Simulation summary

rock salt AlN with Li on 16.7% of the cation sites and P on 16.7% of the cation sites, stress-free, one quasi-random Al32Li8P8N48 cell | r2SCAN+rVV10 (remark: the same calculation in HSE06 missed its lab check) | theoretical band gap (counting any defect levels) 2.65 eV
Sc-Mo co-doped m-HfO2 (P21/c), 6.25 cat% Sc and 3.12 cat% Mo, zero pressure, one Hf29Sc2MoO64 SQS | DFT (LDA) (remark: not checked against measurements) | theoretical band gap (counting any defect levels) 1.74 eV
polar orthorhombic (Pca21) HfO2 with Sc on 3.12% of the cation sites and H on 1.56% of the anion sites, stress-free, one quasi-random Hf31ScO63H cell, uniform polarization reversal through the tetragonal structure | HSE06 on r2SCAN+rVV10 geometries | theoretical band gap (at the transition state) 6.11 eV
parallel-aligned GaS homobilayer with AbbA-BccB stacking order, out-of-plane pressure of 4 GPa, stacking labeled bottom to top, anions in uppercase | r2SCAN+rVV10 (remark: not checked against measurements) | theoretical band gap 2.08 eV
perovskite-phase CaTiO3 with Sr occupying 6 of the Ca sites and Zr occupying 6 of the Ti sites in 8 formula units, space group P1, single quasi-random configuration, relaxed stress-free cell | DFT-PBEsol (remark: not checked against measurements) | theoretical band gap 3.11 eV
Sc/W-substituted TiO2 with the α-PbO2 crystal structure (2 Ti-site Sc and 1 Ti-site W per 16 f.u.), stress-free P1 structure, lowest-energy arrangement identified | HSE06 on r2SCAN+rVV10 geometries (remark: not checked against measurements; the α-PbO2-type cell's phonons weren't tested) | theoretical band gap 4.17 eV
wurtzite Al0.67Sc0.33N with Ti on 8.33% of the cation sites and C on 8.33% of the anion sites, 0 GPa, one Al28Sc16Ti4C4N44 quasirandom supercell, spatially uniform +P to −P switching through P6_3/mmc | HSE06 on r2SCAN+rVV10 geometries | theoretical band gap (at the transition state) 1.91 eV
sphalerite-type AlN with Sr and Ti occupying 16.7% and 16.7% of the cation sublattice, respectively, zero pressure, one Al32Sr8Ti8N48 SQS | HSE06 on r2SCAN+rVV10 geometries (remark: this method missed its lab check) | theoretical band gap (counting any defect levels) 2.61 eV
(Nd + Ta)-doped rutile TiO2 (16-f.u. cell, Ti sites substituted with 1 Nd and 1 Ta), minimum-energy configuration among those examined, no residual stress, sp. gr. Cm | DD-PBE0 on r2SCAN+rVV10 geometries (remark: not checked against measurements; the rutile cell is partly reconstructed; the rutile cell can't hold a distortion that may lower it; 4f levels left out) | theoretical band gap 3.11 eV
polar orthorhombic (Pca21) ZrO2 with Al on 12.5% of the cation sites and compensating vacancies on 3.12% of the O sites, with the dopants clustered on neighbouring sites, stress-free, Zr28Al4O62 cell | HSE06 on r2SCAN+rVV10 geometries (remark: not checked against measurements) | theoretical band gap (counting any defect levels) 5.08 eV
bilayer with SnS2 below and PtSSe above, AbC BaC stacking, PtSSe layered S-Pt-Se from the bottom, sites labeled bottom to top, uppercase for anions and lowercase for cations, strained to the same lattice parameter | HSE06 on r2SCAN+rVV10 geometries (remark: not checked against measurements) | theoretical band gap 1.66 eV
h-BN-like bulk Al0.67Sc0.33N (layers kept flat) with 4.17% cation-site Hf and 4.17% anion-site C substitution, zero pressure, one Al30Sc16Hf2C2N46 SQS | HSE06 on r2SCAN+rVV10 geometries (remark: this method missed its lab check) | theoretical band gap (counting any defect levels) 1.92 eV